Calculated properties

## clean Cu(111) surface, reaction Ru(tmm)(CO)3 → Ru(tmm)(CO)2* + CO* (Ru(tmm)(CO)3 = tricarbonyl(trimethylenemethane)ruthenium) at a full inhibitor layer of methanethiol (bound by MeSH → CH3S* + ½ H2; 6.1 per nm²), less one molecule per cell,, 1.48 nm² periodic slab model
r2SCAN+rVV10 results
remark: a spectator ligand has slipped on or left its metal; an unconfirmed saddle; the inhibitors move aside, over an unknown barrier
net Bader charge of the reacting Cu atom at the TS: 0.13 e
net Bader charge of the reacting Ru atom at the TS: 0.75 e
net Bader charge of the reacting C atom at the TS: 0.68 e

## m-ZrO2(010) with TiN(001) top and bottom electrodes and 5.5 additional O atoms per nm², model's 49 O atoms bonded to four Zr in the monoclinic ZrO2(010) in a stack
PBEsol on r2SCAN geometries results
remark: atoms' shifts narrowly missed their lab check; one small model of the interface; the shift's zero is unsure by a few tenths of an eV
average initial-state O 1s BE shift vs. the mean BE in m-ZrO2(010) at 3–5.5 Å from the metal: 0.21 eV
lowest O 1s binding-energy shift in the initial-state approximation, with respect to the average for atoms 3–5.5 Å from the metal in monoclinic ZrO2(010): 0.02 eV
maximum O 1s BE shift without core-hole screening, w.r.t. the mean for the region of m-ZrO2(010) lying 3 to 5.5 Å from the metal: 0.36 eV

## disilazane adsorbed on α-cristobalite SiO2(101) with 4.9 single silanols per nm², intact molecule, surface coverage 0.61 nm^-2
r2SCAN+rVV10 results
net atoms-in-molecules (Bader) charge on the adsorbate: 0.07 e
vacuum level shift upon adsorption: -0.09 eV

## reaction Ta(HN(CH3)2)(N(CH3)2)2(NH2)* → Ta(N(CH3)2)2(NH2)* + HN(CH3)2* on N-terminated ε-TaN(10-11)
RPBE//rev-vdW-DF2 results
activation barrier relative to the adsorbed reactant: 0.34 eV